Calculated properties

Crystal, Space group, System, Functional, Remark, Result
InGaZnO4, "P2/m, no. 10", "substitutional Si impurity at the Ga site neighboring the O self-interstitial, Ga and Zn ordered in rows, charge 0, spin 1/2, about C1 symmetry, nucleus: O with 2 Ga at 1.82 to 2.11 Å and 2 Zn at 1.98 to 2.00 Å, 2.53 Å from the atom with the most spin", DFT-HSE06, this charge is never the stable one, l = 1 component of the spin population in the atom's PAW sphere 0.016 electrons
amorphous In-Ga-Zn oxide (In:Ga:Zn = 3:1:2), -, "O atom (bonded to 1 In and 3 Zn; 3.94 Å from the defect) at an O vacancy (charge +2; the missing O was bonded to 1 In, 1 Ga and 2 Zn; nearest metals Zn at 2.3 Å, In at 2.7 Å, Zn at 2.7 Å, Ga at 2.9 Å and Ga at 3.3 Å)", LAK on r2SCAN geometries, such values missed their lab check; a learned potential made the glass, ¹⁷O quadrupolar coupling constant C_Q 1.89 MHz
clean W(110), -, "WCl5 adsorbed on a full inhibitor layer of butanethiol (bound by BuSH → C4H9* + S* + ½ H2; 2.7 per nm²), 10 Pa gas pressure, 1.48 nm² cell", transition-state theory on optB88-vdW//r2SCAN+rVV10, "not checked against measurements; it binds more strongly between the inhibitors; the adsorbed precursor is ionized, so this holds only at about one per cell; with estimated vibrations", "log10 θ_eq of the intact molecule at 400 °C, neglecting reactions -2.6"
the aqueous cleavage of the In-N bond of [In(OH)3-NH2]⁻ (a cluster model of InN in an alkali) by HCl, -, "3 further explicit waters, etchant at 1 mol/L, its parts already together, a path on which the metal first binds the new group", ωB97M-V/C-PCM//B3LYP-D4, "this method missed its lab check; the metal has fewer neighbors than in many solids, so may react far more easily than its film; the metal may hold too few waters; ωB97M-V's barriers on metals are below measured ones", Gibbs energy of activation at 25 °C taken as the largest increase from the reactants or any preceding minimum 38.0 kJ/mol; log10 of the reaction rate per bond in 1/s from the Eyring equation at 25 °C with the preassociated etchant complex at 1 M 6.1
HEtCp molecule adsorbed on the (10-11) surface of ruthenium, -, EtCpH: 1-ethylcyclopentadiene, detailed balance with unit sticking on r2SCAN+rVV10//rev-vdW-DF2, the same calculation in rev-vdW-DF2 missed its lab check on binding energies, "desorption rate constant at 200 °C, log10(k/s⁻¹) -17.1; desorption rate constant at 300 °C, log10(k/s⁻¹) -10.7; desorption rate constant at 400 °C, log10(k/s⁻¹) -6.3"
organosilicate glass (SiCOH) with CH3/Si = 2/3 (Si27C18O45H54 model), -, "one NH3 molecule, at the limiting aperture of a single model cell, centered 1.9 Å from the closest atom of the undeformed glass, with a nearest contact of 2.11 Å from diffusant H to network H", PBE0-D3(BJ) on r2SCAN+rVV10 geometries, not checked against measurements; the glass is a bond-switching model; what the saddle joins is unconfirmed; the barrier is only a lower bound for its path; a lower path may be missing, "permeation barrier (highest point on the lowest-barrier path through the glass, relative to the free gas) -0.02 eV; diffusion barrier (highest point on the lowest-barrier path through the glass, relative to the lowest-energy site) 0.36 eV"
"H-WSTe-on-WSe2 bilayer (AbA CbC, upper layer S-W-Te from the interface outward)", -, "bottom-up stacking notation, uppercase anions, strained into a commensurate 1×1 cell", HSE06 on r2SCAN+rVV10 geometries, not checked against measurements, theoretical band gap E_g 1.1 eV
clean Pt(111), -, "reaction MoO2Cl2 → MoO2Cl* + Cl* at a full inhibitor layer of ethanol (bound by EtOH → C2H5O* + ½ H2; 4.2 per nm²), less one molecule per cell,, 1.67 nm² supercell", optB88-vdW//r2SCAN+rVV10, not checked against measurements, energy change of reaction from isolated reactants to adsorbed products -0.94 eV
a-Si3N4 with 4.3 NH2/nm² and 4.3 NH/nm², -, "reaction N-H* + MoCl5 → N-MoCl4* + HCl at a full inhibitor layer of acetic acid (bound by AcOH + NH2* → C2H3O2* + NH3; 4.3 per nm²), 1.16 nm² supercell", optB88-vdW//r2SCAN+rVV10, not checked against measurements; its edge-sharing tetrahedra may be unusually reactive; one patch of a glass that a learned potential made; the slab has a lower form, energy of the separated products relative to the separated reactants -0.30 eV
HfAl, "Cmcm, no. 63", stoichiometric composition, PBEsol + transition-state theory with r2SCAN vibrations, the same calculation in r2SCAN missed its lab check on diffusion in compounds; a lower path may exist, activation energy for net-transport (not tracer) diffusion of Al along the a axis at 300 °C 3.29 eV; log₁₀ of the a-axis Al diffusivity for net mass transport (not the tracer diffusivity) in cm²/s at 100 °C -44.9; log₁₀ of the a-axis Al diffusivity for net mass transport (not the tracer diffusivity) in cm²/s at 300 °C -29.4; log₁₀ of the a-axis Al diffusivity for net mass transport (not the tracer diffusivity) in cm²/s at 400 °C -25.1
the gas-phase ion-pair formation e⁻ + SnH3(OSiMe3) → SnH3⁻ + OSiMe3⁺ (rearranged) + e⁻, -, -, PBE0-D3(BJ)//ωB97X-D3(BJ), not checked against measurements, thermochemical onset at 0 K 8.08 eV
hydroxyl-terminated α-Al2O3(0001) at a bridging OH coverage of 15.3 nm⁻², -, "Cl atom (in ClHf; bonded to Hf) of the adsorbed product of the step O-H* + (O)2HfCl2* → (O)3HfCl* + HCl (earlier: HfCl4 binds at O-H and loses Cl as HCl, then the grafted group loses Cl as HCl to another O-H), coverage = 0.73/nm2", PBEsol ΔSCF on r2SCAN+rVV10 geometries, "its lab check passed, but had no case like this; the product may have lower forms", "Cl 2p3/2 BE (vs. E_vac of the adsorbate-free surface, one-point calibration to experiment) 203.00 eV"
bixbyite In2O3, -, "substitutional Cu impurity at the In site, charge-state-specific ground-state geometry", DFT-r2SCAN, its two charges lie on unlike sites or axes; not checked against measurements, ε(0/1-) − E_v 1.57 eV; pressure derivative of the (0/-1) level position above the valence-band maximum 32 meV/GPa; pressure derivative of the (0/-1) level depth below the conduction-band minimum 2 meV/GPa
isolated system of one neutral hydrogen atom and one neutral tantalum atom, -, "energy: CM frame, scattering: classical, potential: repulsive part, state: lowest found", scalar-relativistic LDA, not checked against measurements, σ_m at 100 eV 1.17 Å²; σ_m at 300 eV 0.574 Å²; σ_m at 1000 eV 0.223 Å²; σ_m at 3000 eV 0.0827 Å²
amorphous SiO2 surface with an OH density of 4.1 nm⁻², -, "reaction O-H* + AlEt3 → O-AlEt2* + C2H6 (AlEt3 = triethylaluminium) at a full inhibitor layer of (dimethylamino)trimethylsilane (bound by SiMe3(NMe2) + H* → SiC3H9* + C2H7N; 2.8 per nm²), 10 Pa gas pressure, 1.45 nm² cell", transition-state theory on ωB97M-V//r2SCAN+rVV10, not checked against measurements; one patch of a glass that a learned potential made; the slab has a lower form; with estimated vibrations, "common logarithm of the net per-site reaction rate in s⁻¹ at 150 °C, competition from other reactions ignored -14.1; common logarithm of the net per-site reaction rate in s⁻¹ at 250 °C, competition from other reactions ignored -12.1; common logarithm of the net per-site reaction rate in s⁻¹ at 350 °C, competition from other reactions ignored -10.7"
cluster of 4 Ru atoms on TiN(111) where the next N layer is replaced in full by NH, -, "lowest-lying isomer found, unreacted with the support", r2SCAN+rVV10, this method missed its lab check; rests on an intact structure that is metastable against reacting with the surface; an idealized termination, energy released per atom when isolated adatoms aggregate into the cluster (positive if exothermic) 0.62 eV; E_(N−1) + E_1 − E_N (adsorbed clusters and isolated adatom) 1.72 eV; energy per atom above the bulk-metal reference 3.12 eV; binding energy per atom relative to free atoms (positive = bound) 3.55 eV; fragmentation energy into adsorbed clusters of 2 and 2 atoms 2.98 eV
product complex (PC) for the abstraction RuF5(g) + SiCl3(g) → RuF4(g) + SiCl3F(g), -, quintet, r2SCAN-D4//ωB97X-D3(BJ), not checked against measurements, "H(298 K) − ΣH(free reactants, 298 K) -373.8 kJ/mol"
gas-phase dissociative ionization e⁻ + InMeCl2 → InCl2 + CH3⁺ + 2 e⁻, -, -, B2GP-PLYP-D3(BJ)//ωB97X-D3(BJ), not checked against measurements, thermochemical onset at 0 K 12.38 eV
zinc-blende GaAs, F-43m, "vacancy on Ga's site, charge -3, no free-carrier scattering", r2SCAN + T-matrix and Boltzmann transport, this method missed its lab check on dopants that give free carriers; the defect's scattering is probably a little low; the change in the bonds probably reaches beyond the atoms calculated; a lower structure may have been missed; this charge state may not be the stable one, lattice thermal conductivity at room temperature for a defect concentration of 1 × 10¹⁷ cm⁻³ 42.5 W/(m·K); phonon thermal conductivity at room temperature and a defect density of 1 × 10¹⁸ cm⁻³ 41.7 W/(m·K); lattice thermal conductivity at room temperature for a defect concentration of 1 × 10¹⁹ cm⁻³ 35.6 W/(m·K); κ_L at room temperature with 1 × 10²⁰ defects/cm³ 18.8 W/(m·K); phononic thermal conductivity at room temperature with 1 × 10²¹ defects per cubic centimetre 6.61 W/(m·K)
In-Zn-O in the amorphous phase (In:Zn at. ratio 1:1), -, "O atom (bonded to 2 In and 2 Zn; to 1 In and 2 Zn without the defect; 3.90 Å from the defect) at an O vacancy holding two H (charge 0; as two H on metals; the missing O was bonded to 4 In; nearest metals In at 2.1 Å, In at 2.1 Å, In at 2.3 Å, In at 2.5 Å and In at 3.5 Å)", LAK on r2SCAN geometries, such values missed their lab check; a learned potential made the glass; includes a lasting rearrangement of the glass, ¹⁷O quadrupolar coupling constant C_Q 2.46 MHz
O-doped wurtzite Al0.75Sc0.25N with O on 12.5% of anion sites and charge-compensating vacancies on 4.17% of cation sites, -, "stress-free, Al34Sc12N42O6 SQS supercell, one configuration", DFT-HSE06, -, longitudinal sound velocity v_33^D 9.14 km/s
asymmetric 43.2° grain boundary (5 -8 4)/(-10 -2 1) (Σ35) in fluorite PtAl2, -, -, LAK + Landauer transport, the same calculation in r2SCAN missed its lab check on pure metals' clean boundaries; may depend on the cell's size, RA product 0.887 fΩ m²; mean electron reflectivity seen from the (5 -8 4) grain 44.6 %; mean electron reflectivity seen from the (-10 -2 1) grain 45.4 %; Landauer–Büttiker conductance per unit area 0.5072 ×10¹⁵ S/m²
SnF4(001) facet, -, "reaction Sn(SCH3)2* + F* + CH3SH(g) → Sn(SCH3)3* + HF(g) at a top Sn atom (originally bonded to 6 F), 1.65 nm² surface cell", HSE06-D3(BJ)//r2SCAN+rVV10, not checked against measurements; a state may be metastable, reaction energy of ligand uptake 0.07 eV
clean Cu(111), -, "reaction AlMe2(OiPr) → AlMe(OiPr)* + Me* (AlMe2(OiPr) = isopropoxodimethylaluminium) at a full inhibitor layer of acetic acid (bound by AcOH → C2H3O2* + ½ H2; 6.7 per nm²), less one molecule per cell,, 10 Pa gas pressure, 1.48 nm² cell", transition-state theory on rev-vdW-DF2//r2SCAN+rVV10, "not checked against measurements; an unconfirmed saddle; the inhibitors move aside, over an unknown barrier; with estimated vibrations", "common logarithm of the net per-site reaction rate in s⁻¹ at 150 °C, competition from other reactions ignored -2.8; common logarithm of the net per-site reaction rate in s⁻¹ at 250 °C, competition from other reactions ignored -2.6; common logarithm of the net per-site reaction rate in s⁻¹ at 350 °C, competition from other reactions ignored -2.4"